formula  space group  case  functional  remark  isotropic ⁹¹Zr hyperfine coupling a [MHz]
monoclinic hafnium dioxide  P2<sub>1</sub>/c, #14  Zr<sub>Hf</sub>–Ti<sub>Hf</sub> center, charge +1, spin 1/2, about C1 symmetry, nucleus: Zr with 7 O at 2.03 to 2.24 Å, part of the defect, 2.24 Å from the atom with the most spin  DD-PBE0 on HSE06 geometries  hardly checked against measurements for such a metal; the isotropic part is numerically unsure by about 3 MHz; the isotropic part lacks core polarization  7.94
m-zirconium oxide  -  Hf<sub>Zr</sub>–C<sub>O</sub> center, charge -1, spin 1/2, on the O site with 4 Zr at a mean 2.21 Å, about C1 symmetry, nucleus: Zr with 6 O at 2.05 to 2.31 Å and 1 C at 2.27 Å, 2.27 Å from the atom with the most spin  r2SCAN on HSE06 geometries  this charge is never the stable one; the isotropic part is numerically unsure by about 3 MHz; the isotropic part lacks core polarization; in a test radical the isotropic part was over 25% off the all-electron value  -81.0
ordered Hf<sub>0.5</sub>Zr<sub>0.5</sub>O<sub>2</sub>  Pc, #7  W<sub>Hf</sub>–Sc<sub>Hf</sub> center, polar orthorhombic phase, Hf and Zr in alternate (001) planes, charge 0, spin 1/2, about C1 symmetry, nucleus: Zr with 7 O at 2.03 to 2.27 Å, 3.41 Å from the atom with the most spin  DD-PBE0 on HSE06 geometries  hardly checked against measurements for such a metal; the isotropic part is numerically unsure by about 3 MHz; the isotropic part lacks core polarization  -6.90
zircon (ZrSiO<sub>4</sub>)  -  N<sub>O</sub>–La<sub>Zr</sub> center, charge 0, spin 1, about Cs symmetry, nucleus: Zr with 7 O at 2.05 to 2.30 Å and 1 N at 2.29 Å, 2.29 Å from the atom with the most spin  DD-PBE0 on HSE06 geometries  the ground state is unsure; the isotropic part is numerically unsure by about 3 MHz; the isotropic part lacks core polarization  9.47